Simulation summary

YScAlN3 (C2/m) | DFT (PBEsol) (remark: doubtful: the gap is so narrow that the bands may be inverted) | effective mass of electrons 0.29 m0